Simulation summary

r2SCAN run on amorphous 2:1:1 indium-gallium-zinc oxide, 13 non-hydroxyl O atoms (those within 4 Å of the defect) at interstitial H (charge +1; as a hydroxyl; nearest metals Zn at 2.5 Å, In at 2.6 Å, Zn at 2.7 Å, Ga at 2.9 Å and Zn at 2.9 Å) (remark: not checked against measurements; a learned potential made the glass; includes a lasting rearrangement of the glass; without the cell's charged background, about 0.2 eV higher per unit of positive charge) finished: mean O 1s ΔBE (initial state, same atoms, defective minus defect-free) = 0.09 eV
r2SCAN run on amorphous 1:3:2 indium-gallium-zinc oxide, 12 O atoms (those within 4 Å of the defect) at interstitial H (charge -1; as H on metal; nearest metals Zn at 1.6 Å, Ga at 1.9 Å, Ga at 2.7 Å, Zn at 2.7 Å and Zn at 3.6 Å) (remark: not checked against measurements; a learned potential made the glass; usually not the lowest form at this charge; without the cell's charged background, about 0.2 eV higher per unit of positive charge) finished: mean O 1s ΔBE (initial state, same atoms, defective minus defect-free) = -0.29 eV